Calculations on rock-salt ZrN ((001)-plane biaxial strain: -1.5%) with MACE-MPA-0 (machine-learned potential) yield a lowest optical phonon at the zone centre (negative if imaginary) of 407.6 cm⁻¹.